Relaxed structures from a DFT study of these cases:
- a regular As-As bond with added 2 H near the interface of Al2O3 on As-terminated GaAs(001)
- a regular As-As bond near the interface of Al2O3 on As-terminated GaAs(001)

They can include metastable forms and reference structures, such as a clean host or a free molecule. Learned potentials proposed many of the starting structures, and made any amorphous part.

A periodic cell (Al56As56Ga48H6O78), relaxed in r2SCAN:
244
Lattice="11.3358 0 0 0 11.3358 0 -0.0883 -0.3394 31.3893" pbc="T T T"
As 9.624 3.472 0.054
As 3.634 3.529 0.272
As 1.119 6.535 0.272
As 7.538 7.308 0.316
As 0.871 0.405 0.383
H 0.052 5.48 0.511
As 10.323 10.027 0.557
As 4.853 10.156 0.742
As 6.562 0.592 0.923
Ga 8.572 5.283 1.408
Ga 11.16 2.523 1.632
Ga 2.701 5.275 1.696
Ga 5.376 2.68 1.763
Ga 0.035 8.071 1.819
Ga 5.895 8.18 1.881
Ga 2.753 11.022 1.894
Ga 8.574 10.944 2.084
As 7.069 3.975 3.014
As 4.233 6.743 3.053
As 9.837 6.683 3.13
As 1.314 3.855 3.16
As 4.121 1.169 3.293
As 9.933 1.166 3.301
As 1.437 9.489 3.26
As 7.142 9.541 3.454
Ga 5.644 5.333 4.507
Ga 8.408 2.575 4.587
Ga 11.269 5.299 4.569
Ga 2.866 8.073 4.625
Ga -0.003 10.978 4.643
Ga 2.707 2.549 4.692
Ga 8.544 8.048 4.726
Ga 5.605 11.039 4.67
As 7.048 1.121 6.036
As 9.85 3.93 6.038
As 4.22 3.957 6.007
As 1.393 6.686 6.009
As 4.216 9.56 6.043
As 1.365 1.064 6.09
As 7.022 6.688 6.055
As 9.932 9.553 6.065
Ga 5.615 2.527 7.438
Ga 0.015 8.13 7.447
Ga 8.475 10.996 7.441
Ga 11.257 2.489 7.465
Ga 2.804 5.322 7.471
Ga 8.448 5.309 7.484
Ga 5.64 8.155 7.463
Ga 2.804 10.977 7.473
As 4.225 1.085 8.855
As 9.865 1.069 8.895
As 1.368 3.896 8.874
As 7.031 3.899 8.889
As 9.894 6.744 8.853
As 4.213 6.753 8.889
As 1.399 9.546 8.876
As 7.061 9.579 8.87
Ga 2.793 2.473 10.286
Ga 8.435 2.486 10.314
Ga 5.635 5.335 10.298
Ga 11.282 5.325 10.288
Ga 2.801 8.159 10.324
Ga 8.489 8.153 10.283
Ga 5.649 11.022 10.283
Ga 11.305 10.956 10.274
As 1.385 1.027 11.682
As 4.215 3.909 11.688
As 9.829 3.944 11.705
As 1.369 6.725 11.72
As 7.079 6.735 11.71
As 4.225 9.615 11.695
As 9.892 9.559 11.712
As 7.049 1.071 11.754
Ga 11.242 2.45 13.007
Ga 5.632 2.537 13.141
Ga 2.788 5.292 13.121
Ga 11.275 8.121 13.145
Ga 5.681 8.215 13.059
Ga 8.435 5.33 13.228
Ga 2.822 11.001 13.163
Ga 8.504 10.981 13.153
As 1.345 3.783 14.419
As 4.284 6.77 14.44
As 9.911 1.1 14.512
As 1.374 9.539 14.538
As 7.088 9.538 14.547
As 4.212 1.159 14.568
As 7.004 3.897 14.668
As 9.893 6.736 14.652
Ga 11.205 5.048 15.885
Ga 2.824 8.097 15.86
Ga 0.043 11.038 15.935
Ga 5.757 11.122 15.854
Ga 2.741 2.53 16.026
Ga 5.472 5.317 16.022
Ga 8.5 2.448 16.051
Ga 8.526 8.216 16.114
As 1.893 6.057 17.001
As 4.281 9.633 17.157
As 9.542 10.132 17.157
As 3.689 4.365 17.447
H 5.383 8.62 17.355
As 1.482 0.942 17.485
As 7.05 1.028 17.536
As 10.041 3.654 17.468
As 7.039 6.689 17.528
H 0.409 1.994 17.729
H 5.924 2.091 17.688
H 1.434 6.365 18.411
Al 8.674 5.24 18.606
Al 10.044 9.837 19.417
Al 4.274 10.228 19.515
O 9.741 6.12 19.698
Al 6.413 7.39 19.765
O 10.922 8.329 19.961
O 5.309 0.285 20.08
O 5.104 8.732 20.137
O 8.416 10.129 20.132
O 2.581 10.321 20.089
O 8.181 4.351 20.166
O 2.26 7.496 20.242
Al 7.276 0.124 20.292
O 2.732 2.003 20.259
Al 1.475 0.587 20.364
O 5.481 3.241 20.42
Al 1.212 9.08 20.381
O 0.069 10.657 20.41
O 5.145 6.242 20.469
O 8.257 1.605 20.56
Al 4.444 1.789 20.571
O 0.257 1.977 20.614
O 0.36 4.638 20.617
Al 3.96 7.531 20.745
Al 7.247 3.071 20.818
O 2.847 4.692 20.815
Al 1.551 5.92 20.786
O 7.771 7.739 20.818
Al 1.538 3.276 20.942
Al 9.891 4.763 20.925
Al 9.616 7.425 20.931
Al 4.596 4.685 21.137
Al 9.985 1.668 21.287
Al 7.89 9.242 21.872
O 9.694 3.275 22.07
O 7.211 10.925 22.121
O 9.756 6.057 22.18
O 9.632 8.912 22.155
O 1.099 9.071 22.16
O 1.778 0.615 22.257
O 4.404 1.69 22.342
Al 10.962 10.138 22.378
O 10.151 0.41 22.497
O 1.322 6.374 22.509
O 3.773 7.687 22.477
O 7.01 2.905 22.595
O 1.485 3.443 22.883
O 4.85 4.517 22.855
O 4.138 10.23 22.922
Al 3.403 0.38 23.009
Al 2.077 7.913 23.026
O 6.693 8.53 23.176
Al 4.949 8.808 23.267
Al 5.446 2.604 23.445
Al 8.57 3.064 23.421
Al 1.344 1.791 23.552
Al 1.312 5.058 23.699
Al 7.517 0.226 23.755
Al 9.542 5.936 23.902
O 8.641 1.55 24.236
O 11.228 10.345 24.185
O 6.014 0.936 24.366
O 8.495 4.513 24.37
Al 10.055 0.412 24.528
O 2.736 1.119 24.486
O 8.757 7.392 24.46
O -0.03 1.808 24.6
Al 4.603 5.055 24.588
O 2.761 5.603 24.587
O 8.667 10.415 24.559
O 11.105 5.368 24.651
O 2.061 8.483 24.681
Al 6.743 7.667 24.824
O 4.935 8.245 24.942
O 4.95 3.316 24.951
O 6.287 5.933 25.021
Al 9.12 8.889 25.342
Al 0.785 9.527 25.404
Al 7.503 4.894 25.84
Al 3.492 9.001 25.811
O 4.252 10.596 25.94
Al 5.614 0.365 25.999
Al 2.858 0.548 26.181
O 7.575 8.521 26.268
O 10.732 8.754 26.29
Al -0.012 1.992 26.379
Al 2.735 6.032 26.377
O 1.915 10.35 26.407
O 10.314 0.519 26.499
O 4.154 5.041 26.486
Al 10.827 5.121 26.483
O 8.996 5.624 26.611
Al 4.732 3.386 26.728
O 4.461 1.514 26.837
O 1.712 1.876 26.816
O 6.992 0.056 26.93
O 10.62 3.467 26.961
O 6.56 3.832 26.962
O 1.141 5.613 26.965
O 3.174 7.68 26.97
Al 7.713 8.401 27.994
Al 11.12 8.685 28.109
Al 10.335 0.32 28.271
O 3.765 3.154 28.423
Al 8.838 5.658 28.391
O 7.422 6.735 28.494
Al 6.945 0.134 28.647
Al 1.724 2.361 28.566
O 9.409 8.601 28.62
Al 4.446 1.396 28.747
O 11.207 1.774 28.733
Al 6.819 3.57 28.736
O 10.554 5.514 28.672
O 1.045 7.622 28.682
O 0.196 10.343 28.665
Al 2.966 7.708 28.764
O 8.489 4.02 28.877
Al 1.051 5.74 28.906
O 5.142 -0.241 28.993
O 6.24 1.928 28.99
O 8.808 0.016 29.11
O 2.662 0.891 29.067
Al 10.545 3.538 29.078
O 1.069 3.898 29.148
O 2.916 5.898 29.078
O 7.113 9.537 29.228
O 4.846 7.791 29.294
O 5.668 4.858 29.396
O 2.945 9.43 29.377
Al 3.91 4.489 29.635
Al 1.752 10.746 29.558
Al 6.108 6.568 29.745
Al 4.759 9.548 29.742
Al 8.807 9.732 29.958
H 6.85 0.419 30.855

A periodic cell (Al56As56Ga48H6O78, charge +2), relaxed in r2SCAN:
244
Lattice="11.3358 0 0 0 11.3358 0 -0.0883 -0.3394 31.3893" pbc="T T T"
As 10.127 4.004 0.213
As 3.601 3.533 0.278
As 1.145 6.552 0.298
As 7.509 7.329 0.339
As 0.858 0.399 0.389
H 11.289 5.255 0.401
As 10.308 10.022 0.567
As 4.828 10.153 0.742
As 6.532 0.579 0.933
Ga 8.483 5.404 1.567
Ga 11.272 2.471 1.723
Ga 2.701 5.279 1.713
Ga 5.333 2.665 1.761
Ga 0.027 8.064 1.822
Ga 5.864 8.196 1.9
Ga 2.742 11.019 1.908
Ga 8.549 10.926 2.086
As 7.039 3.95 3.026
As 4.217 6.752 3.071
As 1.347 3.867 3.223
As 9.845 6.717 3.2
As 4.11 1.163 3.313
As 9.898 1.172 3.295
As 1.428 9.484 3.268
As 7.126 9.541 3.473
Ga 5.632 5.345 4.521
Ga 8.402 2.587 4.612
Ga 11.266 5.296 4.613
Ga 2.857 8.077 4.645
Ga -0.006 10.986 4.64
Ga 2.729 2.545 4.739
Ga 5.599 11.043 4.687
Ga 8.533 8.081 4.772
As 7.043 1.127 6.046
As 4.232 3.965 6.03
As 1.389 6.695 6.027
As 1.354 1.067 6.098
As 9.841 3.932 6.059
As 7.014 6.692 6.064
As 4.206 9.564 6.053
As 9.931 9.582 6.082
Ga 5.62 2.531 7.458
Ga 11.252 2.489 7.481
Ga 2.803 5.327 7.487
Ga 8.439 5.315 7.5
Ga 0.011 8.141 7.461
Ga 5.631 8.158 7.475
Ga 2.795 10.979 7.483
Ga 8.47 11.011 7.46
As 4.217 1.091 8.854
As 9.857 1.079 8.906
As 1.363 3.903 8.876
As 7.027 3.907 8.899
As 4.205 6.761 8.896
As 9.883 6.754 8.853
As 1.393 9.555 8.883
As 7.051 9.588 8.869
Ga 2.79 2.48 10.288
Ga 8.43 2.493 10.325
Ga 5.628 5.34 10.304
Ga 11.278 5.331 10.292
Ga 2.796 8.167 10.332
Ga 8.48 8.159 10.284
Ga 5.64 11.026 10.285
Ga 11.299 10.963 10.28
As 1.381 1.037 11.675
As 7.034 1.08 11.749
As 4.207 3.918 11.684
As 9.82 3.952 11.705
As 1.361 6.735 11.714
As 7.067 6.746 11.702
As 4.219 9.624 11.694
As 9.881 9.566 11.704
Ga 11.243 2.456 13.006
Ga 5.621 2.545 13.142
Ga 2.784 5.305 13.115
Ga 11.266 8.131 13.141
Ga 5.673 8.218 13.062
Ga 8.492 10.982 13.142
Ga 8.423 5.339 13.222
Ga 2.817 11.015 13.16
As 1.339 3.8 14.402
As 4.269 6.783 14.433
As 9.888 1.109 14.492
As 1.37 9.551 14.521
As 7.072 9.554 14.539
As 4.196 1.175 14.562
As 9.878 6.746 14.634
As 6.987 3.918 14.655
Ga 5.74 11.136 15.847
Ga 11.206 5.066 15.868
Ga 2.815 8.116 15.858
Ga 0.05 11.067 15.915
Ga 8.482 2.452 16.028
Ga 2.729 2.552 16.02
Ga 5.456 5.331 16.021
Ga 8.502 8.211 16.102
As 1.878 6.078 16.992
As 9.604 10.075 17.14
As 4.279 9.641 17.151
H 5.38 8.622 17.337
As 10.028 3.664 17.425
As 3.669 4.385 17.444
As 1.467 0.972 17.469
As 7.057 1.029 17.511
As 7.034 6.69 17.516
H 0.396 2.031 17.723
H 5.945 2.096 17.677
H 1.405 6.391 18.394
Al 8.672 5.239 18.601
Al 10.043 9.84 19.425
Al 4.278 10.224 19.513
O 9.746 6.115 19.681
Al 6.411 7.388 19.763
O 10.922 8.328 19.95
O 5.324 0.279 20.072
O 8.188 4.339 20.147
O 5.103 8.726 20.129
O 8.413 10.125 20.119
O 2.581 10.323 20.076
O 2.736 1.993 20.248
O 2.263 7.492 20.231
Al 7.275 0.112 20.316
Al 1.48 0.581 20.371
O 5.483 3.234 20.408
Al 1.215 9.076 20.371
O 0.07 10.656 20.404
O 5.149 6.235 20.462
O 8.257 1.594 20.552
Al 4.448 1.782 20.565
O 0.26 1.97 20.607
O 0.364 4.633 20.6
Al 3.961 7.522 20.739
Al 7.249 3.064 20.805
O 2.85 4.687 20.804
Al 1.554 5.915 20.775
O 7.774 7.733 20.809
Al 1.543 3.271 20.927
Al 9.897 4.755 20.911
Al 9.619 7.42 20.915
Al 4.599 4.677 21.129
Al 9.989 1.66 21.281
Al 7.892 9.224 21.878
O 9.696 3.269 22.058
O 9.635 8.903 22.147
O 7.215 10.908 22.125
O 9.757 6.052 22.16
O 1.104 9.068 22.15
O 1.785 0.606 22.253
O 4.409 1.679 22.336
Al 10.966 10.128 22.374
O 10.154 0.402 22.493
O 1.324 6.371 22.496
O 3.777 7.676 22.471
O 7.013 2.898 22.583
O 4.848 4.499 22.848
O 1.491 3.436 22.868
O 4.136 10.217 22.93
Al 3.41 0.372 23.008
Al 2.08 7.91 23.017
O 6.696 8.515 23.177
Al 4.951 8.795 23.264
Al 5.449 2.603 23.434
Al 8.571 3.056 23.408
Al 1.351 1.787 23.538
Al 1.32 5.051 23.675
Al 7.517 0.217 23.757
Al 9.539 5.931 23.875
O 8.643 1.544 24.23
O 11.229 10.336 24.182
O 6.013 0.926 24.362
O 8.5 4.506 24.36
Al 10.056 0.403 24.508
O 2.739 1.117 24.485
O 8.762 7.378 24.463
O -0.026 1.804 24.586
Al 4.607 5.045 24.577
O 11.105 5.356 24.625
O 2.766 5.591 24.574
O 8.669 10.406 24.56
O 2.065 8.471 24.679
Al 6.742 7.657 24.825
O 4.938 8.236 24.944
O 4.979 3.314 24.952
O 6.285 5.924 25.019
Al 9.123 8.879 25.34
Al 0.788 9.516 25.397
Al 7.502 4.882 25.822
Al 3.496 8.99 25.808
O 4.25 10.589 25.947
Al 5.616 0.356 25.992
Al 2.858 0.532 26.172
O 7.582 8.5 26.275
O 10.735 8.746 26.29
Al 0 1.98 26.352
Al 10.827 5.121 26.432
Al 2.735 6.03 26.354
O 1.911 10.34 26.41
O 10.317 0.524 26.502
O 4.144 5.026 26.488
O 8.996 5.59 26.619
Al 4.739 3.379 26.722
O 4.467 1.509 26.839
O 1.709 1.857 26.826
O 6.994 0.049 26.927
O 1.132 5.621 26.944
O 10.643 3.466 26.955
O 6.574 3.832 26.972
O 3.173 7.67 26.972
Al 7.725 8.379 28
Al 11.126 8.684 28.102
Al 10.334 0.324 28.269
O 3.762 3.139 28.432
Al 8.841 5.62 28.395
O 7.442 6.712 28.523
Al 6.947 0.117 28.64
Al 1.751 2.359 28.564
O 9.419 8.599 28.626
Al 4.454 1.382 28.739
Al 6.833 3.551 28.731
O 10.555 5.497 28.68
O 1.042 7.611 28.691
O 0.194 10.344 28.673
O 11.184 1.783 28.766
Al 2.966 7.697 28.765
Al 10.568 3.543 28.942
O 8.528 3.962 28.917
Al 1.054 5.734 28.864
O 5.148 -0.254 28.996
O 6.25 1.916 29.003
O 8.808 0.027 29.126
O 2.668 0.884 29.082
O 1.077 3.897 29.116
O 2.909 5.889 29.091
O 7.123 9.524 29.23
O 4.851 7.778 29.301
O 5.68 4.836 29.412
O 2.945 9.42 29.381
Al 1.756 10.739 29.546
Al 3.912 4.48 29.633
Al 4.759 9.536 29.737
Al 6.107 6.552 29.752
Al 8.816 9.733 29.948
H 6.819 0.4 30.863

A periodic cell (Al56As56Ga48H6O78, charge +1, net moment 1 μB), relaxed in r2SCAN:
244
Lattice="11.3358 0 0 0 11.3358 0 -0.0883 -0.3394 31.3893" pbc="T T T"
As 9.625 3.461 0.049
As 3.637 3.514 0.271
As 1.12 6.521 0.273
As 7.544 7.301 0.316
As 0.875 0.399 0.385
H 0.054 5.466 0.517
As 10.329 10.019 0.557
As 4.859 10.149 0.743
As 6.568 0.584 0.924
Ga 8.577 5.273 1.401
Ga 11.164 2.512 1.624
Ga 2.706 5.262 1.694
Ga 5.382 2.67 1.761
Ga 0.038 8.062 1.815
Ga 5.9 8.171 1.879
Ga 2.759 11.013 1.892
Ga 8.58 10.934 2.082
As 7.076 3.964 3.01
As 4.239 6.73 3.049
As 9.842 6.67 3.126
As 1.319 3.842 3.157
As 4.127 1.157 3.292
As 9.94 1.155 3.298
As 1.443 9.477 3.256
As 7.149 9.529 3.453
Ga 5.651 5.319 4.499
Ga 8.414 2.563 4.578
Ga 11.274 5.286 4.56
Ga 2.873 8.059 4.616
Ga 0.004 10.964 4.636
Ga 2.712 2.536 4.686
Ga 8.551 8.034 4.719
Ga 5.611 11.026 4.663
As 7.057 1.106 6.03
As 4.228 3.941 6.003
As 9.857 3.916 6.032
As 1.4 6.671 6.003
As 7.029 6.672 6.05
As 4.223 9.544 6.037
As 1.371 1.05 6.086
As 9.942 9.536 6.06
Ga 5.623 2.51 7.427
Ga 0.026 8.112 7.438
Ga 8.484 10.979 7.426
Ga 11.263 2.475 7.453
Ga 2.811 5.306 7.46
Ga 8.454 5.292 7.473
Ga 5.647 8.139 7.451
Ga 2.812 10.961 7.461
As 4.233 1.067 8.848
As 9.904 6.722 8.848
As 9.874 1.051 8.886
As 1.377 3.879 8.868
As 7.038 3.881 8.882
As 4.221 6.735 8.882
As 1.411 9.529 8.871
As 7.072 9.562 8.86
Ga 2.802 2.455 10.271
Ga 8.442 2.462 10.296
Ga 5.64 5.314 10.283
Ga 11.291 5.303 10.281
Ga 2.813 8.141 10.313
Ga 8.499 8.134 10.263
Ga -0.017 10.943 10.257
Ga 5.661 11.003 10.264
As 1.403 1.004 11.678
As 7.049 1.057 11.746
As 4.218 3.889 11.68
As 9.842 3.905 11.702
As 1.375 6.712 11.714
As 7.092 6.711 11.693
As 9.904 9.544 11.695
As 4.247 9.592 11.69
Ga 11.267 2.423 13.005
Ga 5.693 8.174 13.044
Ga 5.629 2.518 13.134
Ga 2.788 5.271 13.102
Ga 11.287 8.121 13.13
Ga 2.857 10.991 13.147
Ga 8.512 10.959 13.116
Ga 8.437 5.293 13.195
As 1.349 3.769 14.419
As 4.299 6.732 14.421
As 9.887 1.082 14.506
As 1.423 9.513 14.526
As 7.098 9.531 14.529
As 4.231 1.134 14.581
As 9.905 6.701 14.611
As 7.006 3.883 14.653
Ga 11.207 5.039 15.883
Ga 2.874 8.046 15.865
Ga 0.122 11.109 15.865
Ga 5.777 11.076 15.867
Ga 2.743 2.523 16.023
Ga 8.501 2.463 16.033
Ga 5.464 5.287 16.011
Ga 8.444 8.107 16.033
As 1.905 6.034 17.004
H 3.06 10.772 16.98
As 9.93 9.709 17.099
As 4.15 9.75 17.162
As 7.124 0.972 17.502
As 1.378 1.052 17.52
As 9.982 3.706 17.468
As 3.692 4.347 17.453
As 6.959 6.735 17.527
H 6.047 2.038 17.719
H 0.29 2.113 17.653
H 1.465 6.369 18.412
Al 8.622 5.289 18.617
Al 10.059 9.856 19.467
Al 4.297 10.235 19.543
O 9.716 6.152 19.694
Al 6.399 7.418 19.783
O 10.933 8.341 19.975
O 5.337 0.304 20.076
O 8.432 10.173 20.06
O 2.589 10.347 20.082
O 8.158 4.382 20.168
O 2.26 7.512 20.246
O 5.102 8.74 20.15
Al 7.288 0.134 20.321
O 2.735 2.021 20.26
Al 1.477 0.614 20.372
O 5.477 3.255 20.42
Al 1.228 9.099 20.393
O 0.081 10.676 20.4
O 5.145 6.255 20.477
O 8.248 1.627 20.557
Al 4.446 1.801 20.582
O 0.254 2 20.614
O 0.35 4.662 20.613
Al 7.241 3.093 20.832
O 2.841 4.712 20.817
Al 1.544 5.939 20.799
Al 3.955 7.538 20.763
O 7.767 7.779 20.821
Al 9.879 4.787 20.923
Al 9.615 7.445 20.939
Al 1.532 3.298 20.951
Al 4.591 4.697 21.148
Al 9.983 1.692 21.294
Al 7.878 9.227 21.934
O 9.679 3.298 22.066
O 9.631 8.942 22.142
O 7.237 10.919 22.122
O 9.746 6.079 22.181
O 1.102 9.092 22.168
O 1.774 0.63 22.258
O 4.403 1.698 22.347
Al 10.969 10.159 22.402
O 10.155 0.426 22.491
O 1.31 6.389 22.518
O 3.763 7.697 22.49
O 7.006 2.913 22.603
O 1.478 3.458 22.885
O 4.846 4.526 22.861
O 4.153 10.246 22.878
Al 3.4 0.387 23.014
Al 2.067 7.922 23.044
O 6.679 8.535 23.195
Al 4.932 8.821 23.286
Al 8.566 3.079 23.431
Al 5.443 2.61 23.456
Al 1.341 1.804 23.562
Al 1.305 5.071 23.712
Al 7.523 0.236 23.765
Al 9.536 5.951 23.91
O 8.644 1.56 24.236
O 11.232 10.366 24.197
O 6.016 0.941 24.363
O 8.486 4.529 24.373
O 2.733 1.123 24.488
O 8.754 7.413 24.458
Al 10.057 0.427 24.554
O -0.032 1.823 24.612
Al 4.596 5.061 24.599
O 2.756 5.618 24.592
O 8.669 10.418 24.559
O 11.097 5.38 24.656
O 2.054 8.502 24.691
Al 6.725 7.675 24.849
O 4.941 3.321 24.957
O 6.28 5.942 25.031
O 4.922 8.258 24.957
Al 9.112 8.896 25.363
Al 0.779 9.543 25.424
Al 3.478 9.016 25.834
Al 7.498 4.903 25.851
O 4.25 10.609 25.923
Al 5.614 0.374 26.003
Al 2.86 0.561 26.187
O 7.566 8.527 26.279
O 10.726 8.765 26.3
Al -0.013 2.002 26.399
Al 2.732 6.039 26.389
O 1.923 10.357 26.422
O 10.312 0.522 26.499
O 4.149 5.046 26.49
Al 10.821 5.133 26.496
O 8.989 5.638 26.614
Al 4.728 3.391 26.736
O 4.461 1.519 26.841
O 1.716 1.889 26.815
O 6.994 0.06 26.928
O 10.608 3.478 26.964
O 6.555 3.835 26.965
O 1.137 5.62 26.969
O 3.168 7.687 26.98
Al 7.705 8.402 28.008
Al 11.114 8.684 28.124
Al 10.333 0.319 28.274
O 3.754 3.156 28.426
Al 8.834 5.664 28.398
O 7.413 6.735 28.497
Al 6.944 0.138 28.648
Al 1.736 2.371 28.566
O 9.403 8.601 28.627
O 11.208 1.777 28.713
Al 6.818 3.571 28.741
O 10.551 5.521 28.668
O 1.043 7.624 28.694
O 0.194 10.344 28.667
Al 4.445 1.398 28.755
Al 2.964 7.71 28.776
O 8.487 4.025 28.879
Al 1.048 5.743 28.914
O 5.141 -0.241 28.989
O 6.238 1.93 28.992
O 8.806 0.016 29.111
O 2.661 0.892 29.065
Al 10.542 3.539 29.072
O 1.064 3.9 29.149
O 2.914 5.899 29.082
O 7.107 9.541 29.237
O 4.845 7.79 29.3
O 5.663 4.856 29.4
O 2.947 9.433 29.382
Al 3.906 4.489 29.642
Al 1.753 10.748 29.557
Al 4.763 9.549 29.744
Al 6.103 6.565 29.752
Al 8.802 9.735 29.966
H 6.853 0.414 30.856

A periodic cell (Al56As56Ga48H6O78, charge +1, net moment 1 μB), relaxed in r2SCAN:
244
Lattice="11.3358 0 0 0 11.3358 0 -0.0883 -0.3394 31.3893" pbc="T T T"
As 10.128 4.003 0.195
As 3.599 3.543 0.272
As 1.213 6.63 0.276
As 7.504 7.332 0.333
As 0.855 0.401 0.384
H 11.235 5.154 0.366
As 10.305 10.023 0.563
As 4.823 10.154 0.74
As 6.528 0.581 0.929
Ga 8.482 5.406 1.566
Ga 11.274 2.477 1.728
Ga 2.704 5.3 1.706
Ga 5.33 2.673 1.758
Ga 0.041 8.071 1.825
Ga 5.862 8.198 1.903
Ga 2.739 11.024 1.909
Ga 8.549 10.93 2.084
As 7.036 3.957 3.023
As 4.222 6.755 3.077
As 1.35 3.88 3.21
As 9.851 6.721 3.187
As 4.109 1.169 3.309
As 9.897 1.177 3.29
As 1.425 9.496 3.274
As 7.127 9.546 3.471
Ga 5.636 5.353 4.53
Ga 8.401 2.591 4.613
Ga 11.268 5.301 4.612
Ga 2.857 8.086 4.649
Ga -0.008 10.996 4.648
Ga 2.73 2.558 4.735
Ga 5.599 11.048 4.69
Ga 8.538 8.084 4.768
As 7.043 1.131 6.048
As 4.234 3.97 6.033
As 1.391 6.698 6.028
As 1.357 1.077 6.098
As 9.843 3.936 6.058
As 7.022 6.697 6.068
As 4.21 9.569 6.056
As 9.932 9.585 6.083
Ga 5.62 2.535 7.465
Ga 11.254 2.494 7.487
Ga 2.803 5.332 7.493
Ga 8.442 5.319 7.507
Ga 0.01 8.145 7.464
Ga 5.633 8.163 7.481
Ga 2.796 10.985 7.488
Ga 8.47 11.013 7.466
As 4.22 1.091 8.861
As 9.862 1.079 8.912
As 1.365 3.903 8.884
As 7.032 3.907 8.906
As 4.211 6.761 8.902
As 9.89 6.755 8.86
As 1.396 9.554 8.887
As 7.056 9.587 8.879
Ga 2.79 2.478 10.298
Ga 8.434 2.495 10.334
Ga 5.632 5.341 10.314
Ga 11.279 5.334 10.299
Ga 2.797 8.166 10.338
Ga 8.483 8.16 10.295
Ga 5.643 11.028 10.294
Ga 11.302 10.961 10.289
As 1.383 1.032 11.689
As 4.212 3.913 11.694
As 9.828 3.953 11.713
As 1.366 6.73 11.725
As 7.075 6.741 11.717
As 4.221 9.621 11.701
As 9.888 9.562 11.718
As 7.044 1.075 11.759
Ga 11.24 2.456 13.013
Ga 5.628 2.54 13.148
Ga 2.784 5.294 13.127
Ga 5.675 8.219 13.065
Ga 8.431 5.335 13.237
Ga 11.271 8.124 13.151
Ga 2.818 11.006 13.171
Ga 8.5 10.984 13.157
As 1.344 3.783 14.422
As 4.278 6.772 14.44
As 9.908 1.103 14.51
As 1.371 9.541 14.538
As 7.085 9.54 14.546
As 4.209 1.162 14.571
As 7.001 3.899 14.67
As 9.892 6.738 14.655
Ga 11.203 5.047 15.886
Ga 2.817 8.096 15.86
Ga 0.04 11.04 15.933
Ga 5.753 11.122 15.853
Ga 2.74 2.53 16.031
Ga 5.468 5.319 16.02
Ga 8.497 2.447 16.05
Ga 8.523 8.217 16.113
As 1.89 6.055 17.001
As 4.28 9.628 17.148
As 9.534 10.138 17.148
H 5.38 8.614 17.344
As 3.688 4.366 17.447
As 1.476 0.941 17.484
As 7.046 1.026 17.534
As 10.04 3.649 17.465
As 7.035 6.691 17.516
H 0.403 1.994 17.725
H 5.92 2.088 17.689
H 1.427 6.36 18.411
Al 8.668 5.238 18.587
Al 10.045 9.835 19.403
Al 4.274 10.222 19.502
O 9.738 6.12 19.675
Al 6.412 7.386 19.753
O 10.924 8.327 19.948
O 5.307 0.278 20.068
O 8.178 4.349 20.149
O 5.105 8.729 20.13
O 8.418 10.125 20.123
O 2.581 10.319 20.078
O 2.731 2.001 20.245
O 2.263 7.497 20.231
Al 7.275 0.12 20.271
Al 1.475 0.584 20.343
O 5.479 3.234 20.406
Al 1.214 9.078 20.367
O 0.066 10.654 20.403
O 8.258 1.599 20.548
O 5.147 6.236 20.459
Al 4.442 1.782 20.555
O 0.258 1.973 20.601
O 0.359 4.637 20.599
Al 3.962 7.525 20.734
Al 7.245 3.066 20.797
O 2.844 4.691 20.8
Al 1.549 5.92 20.763
O 7.771 7.736 20.806
Al 1.537 3.274 20.918
Al 9.89 4.758 20.898
Al 9.615 7.423 20.908
Al 4.594 4.679 21.118
Al 9.985 1.663 21.269
Al 7.892 9.239 21.855
O 9.695 3.272 22.053
O 9.631 8.906 22.145
O 1.102 9.071 22.148
O 7.206 10.919 22.107
O 1.778 0.608 22.242
O 9.755 6.054 22.154
O 4.403 1.68 22.329
Al 10.962 10.133 22.357
O 10.15 0.408 22.487
O 1.322 6.374 22.49
O 3.777 7.679 22.467
O 7.008 2.901 22.577
O 4.842 4.502 22.84
O 1.486 3.439 22.864
O 4.125 10.219 22.944
Al 3.4 0.375 22.996
Al 2.08 7.912 23.008
O 6.697 8.525 23.17
Al 4.951 8.799 23.256
Al 5.443 2.604 23.424
Al 8.567 3.058 23.398
Al 1.343 1.787 23.526
Al 7.51 0.222 23.737
Al 1.316 5.053 23.667
Al 9.537 5.932 23.867
O 8.637 1.547 24.221
O 11.222 10.337 24.172
O 6.01 0.928 24.356
O 8.497 4.507 24.352
Al 10.049 0.406 24.494
O 2.731 1.119 24.475
O 8.758 7.378 24.457
O -0.032 1.804 24.579
Al 4.601 5.047 24.567
O 11.101 5.358 24.62
O 2.761 5.592 24.57
O 8.661 10.412 24.55
O 2.061 8.47 24.672
Al 6.742 7.661 24.814
O 4.971 3.315 24.942
O 4.937 8.237 24.936
O 6.282 5.926 25.009
Al 9.119 8.884 25.325
Al 0.784 9.518 25.385
Al 7.498 4.884 25.812
Al 3.494 8.99 25.797
O 4.246 10.59 25.946
Al 5.613 0.356 25.985
Al 2.853 0.534 26.163
Al -0.007 1.981 26.345
O 7.58 8.505 26.265
O 10.73 8.75 26.279
Al 10.823 5.122 26.429
Al 2.732 6.031 26.351
O 1.903 10.345 26.398
O 10.31 0.526 26.495
O 4.143 5.029 26.479
O 8.99 5.592 26.61
Al 4.734 3.38 26.712
O 4.463 1.511 26.831
O 1.704 1.859 26.817
O 6.988 0.05 26.924
O 10.636 3.467 26.948
O 1.128 5.62 26.938
O 6.568 3.833 26.959
O 3.171 7.673 26.964
Al 7.722 8.385 27.99
Al 11.122 8.688 28.092
Al 10.329 0.324 28.261
O 3.761 3.142 28.422
Al 8.834 5.624 28.387
O 7.438 6.719 28.514
Al 6.942 0.118 28.638
Al 1.741 2.358 28.557
O 9.416 8.604 28.616
Al 4.448 1.386 28.733
Al 6.826 3.555 28.72
O 10.55 5.5 28.669
O 1.037 7.613 28.675
O 0.19 10.346 28.664
O 11.181 1.783 28.755
Al 2.96 7.7 28.758
Al 10.56 3.542 28.942
O 8.519 3.967 28.903
Al 1.049 5.735 28.861
O 5.142 -0.25 28.993
O 6.246 1.919 28.995
O 8.805 0.029 29.12
O 2.662 0.887 29.074
O 1.07 3.898 29.108
O 2.907 5.889 29.071
O 7.121 9.528 29.221
O 4.845 7.783 29.294
O 5.676 4.843 29.398
O 2.937 9.424 29.371
Al 1.749 10.743 29.547
Al 3.909 4.483 29.626
Al 6.103 6.558 29.746
Al 4.748 9.54 29.737
Al 8.812 9.734 29.945
H 6.817 0.397 30.858
